Compound  Case  Functional  Remark  Result
H interstitial in amorphous Ga-Zn-O (Ga:Zn = 1:5)  150-atom sample no. 5  r²SCAN + transition-state theory  a learned potential made the glass; the activation energy is too high, to judge by measurements  log10 defect diffusivity (cm²/s), 100 °C, EF at conduction band minimum, trapping at q = -1 -17.0; log10 defect diffusivity (cm²/s), 200 °C, EF at conduction band minimum, trapping at q = -1 -13.5; log10 defect diffusivity (cm²/s), 300 °C, EF at conduction band minimum, trapping at q = -1 -11.2; log10 defect diffusivity (cm²/s), 400 °C, EF at conduction band minimum, trapping at q = -1 -9.6
H interstitial in amorphous Ga-Zn-O (Ga:Zn = 5:1)  174-atom sample no. 5  DD-PBE0 + transition-state theory with r²SCAN prefactors  a learned potential made the glass; the activation energy is too high, to judge by measurements  log10 of the defect diffusivity in cm²/s, charge +1, 100 °C -17.1; log10 of the defect diffusivity in cm²/s, charge +1, 200 °C -13.9; log10 of the defect diffusivity in cm²/s, charge +1, 300 °C -11.8; log10 of the defect diffusivity in cm²/s, charge +1, 400 °C -10.4